AlGaIn2N4 (Imm2, orthorhombic) (-1% (001) biaxial strain) was studied in mTASK, where its theoretical E_g^dir equals 1.519 eV.

Within r2SCAN+rVV10, C6H8N2O3 (C2/c, monoclinic) (pressure: 3 GPa) is found to have an effective mass of electrons of 3.04 m₀.

Within OFR2, Co4Ga2NiRu (R-3m, rhombohedral) (remark: doubtful: it includes the strain energy of another functional's geometry) is found to have a formation energy per atom of -0.07 eV/atom.

Cs2InBr5 (P4/mmm) was studied in DFT (LDA), where its G_Hill equals 7.14 GPa, its Hill-averaged Young's modulus equals 18.62 GPa, its elastic stiffness coefficient c11 equals 30.47 GPa, its elastic stiffness coefficient c12 equals 3.45 GPa and its elastic stiffness coefficient c13 equals 7.33 GPa.

Within r2SCAN+D3(BJ)-ATM, Ba2Si3O8 (dibarium trisilicate) (P21, monoclinic) is found to have a frequency of the lowest Γ-point optical mode (negative values denote imaginary frequencies) of 54.15 cm⁻¹.

Within DFT (r2SCAN), α-La2O6W (-2.25% (001) biaxial strain) is found to have a frequency of the lowest Γ-point optical mode (negative values denote imaginary frequencies) of 39.62 cm⁻¹, an average electronic part of the relative permittivity of 4.352 and a mean long-wavelength refractive index of 2.086.

Within LAK, BeP4Si2Zn (Aem2, orthorhombic) (remark: doubtful: it includes the strain energy of another functional's geometry) is found to have a formation energy per atom of -0.38 eV/atom.

Sc2Se3 (scandium(III) selenide) (Pnma, orthorhombic) was studied in mBEEF, where its absorption edge at α = 10 μm⁻¹ equals 1.916 eV, its R(589 nm) equals 34.19 %, its RI at 589 nm equals 3.728, its optical extinction coefficient at a wavelength of 589 nm equals 0.550, its RI at 193 nm equals 1.365 and its optical extinction coefficient at a wavelength of 193 nm equals 1.662.